(100) AgSb2F12 surface [P-1], F termination above 2 F
functional: r2SCAN+rVV10
surface energy: 0.22 J/m2

(100) BaVAs2O8 surface [P2_1/c], O termination above O, O and BaAs
functional: r2SCAN+U
surface energy: 0.58 J/m2

(10-10) HoNiAl surface [P-62m], Ho termination above Ni
functional: r²SCAN
surface energy: 1.69 J/m2

(112) Tm2(C2O4)3·6H2O surface [P-1], 2 O termination above H
functional: r2SCAN+rVV10
surface energy: 0.47 J/m2

(001) Sr2LaPt surface [P4/nmm], Sr termination above Sr and Pt
functional: r²SCAN
surface energy: 0.40 J/m2

SrPtSi [P213], (100) surface, ending in Pt over Sr
functional: r²SCAN
surface energy: 1.26 J/m2

(001) SrBi6O4(PO4)4 surface [P-1], Bi termination above O
functional: r²SCAN
surface energy: 0.58 J/m2

(110) NH4BePO4 surface [Pna2_1], half a plane of O termination above 2 H
functional: r²SCAN
surface energy: 0.52 J/m2

KTi2H2F11 [P-1], (100) surface, ending in 2 F over F
functional: r²SCAN
surface energy: 0.09 J/m2

YAgBi2 [P4/nmm], (100) surface, ending in YAgBi2 over YAgBi2
functional: r2SCAN+rVV10
surface energy: 0.96 J/m2

(111) La3Sn surface [Pm-3m], La3Sn termination above La3Sn
functional: r²SCAN
surface energy: 0.79 J/m2

(100) La3Ni3Zn surface [Cmcm], La3Ni3Zn termination above La3Ni3Zn
functional: r²SCAN
surface energy: 1.07 J/m2

(100) SrIrP surface [P2_13], P termination above Sr
functional: r²SCAN
surface energy: 1.30 J/m2

(010) BaAu2SnS4 surface [C222_1], Ba termination above 2 S
functional: r2SCAN+rVV10
surface energy: 0.49 J/m2

(001) Sr5InGe2 surface [I4/mcm], half a plane of In termination above 2 Sr
functional: r²SCAN
surface energy: 0.61 J/m2

(001) V5Se4 surface [C2/m], Se termination above V
functional: r²SCAN
surface energy: 0.46 J/m2